substitutional B at the Σ5 (310)[001] symmetric tilt grain boundary in diamond-structure Si (charge -1, one solute atom per 0.94 nm²) was studied in hybrid DFT (HSE06) (remark: not checked against measurements; no finite-size charge correction), where its segregation energy from a substitutional site in bulk Si (negative if bound) (most stable site) equals -0.20 eV.